{"formula": "clean (0001) facet of Ru", "case": "reaction HfCp(NMe2)3 → C11H22HfN3* + H* (by C-H scission; HfCp(NMe2)3 = (cyclopentadienyl)tris(dimethylamido)hafnium) at a full inhibitor layer of CF3COOH (bound by CF3COOH → C2O2F3* + ½ H2; 6.3 per nm²), less one molecule per cell,, surface cell area 1.57 nm²", "xc": "r²SCAN+rVV10", "net Bader charge of the reacting C atom at the TS [e]": 0.59, "net Bader charge of the reacting H atom at the TS [e]": -0.14}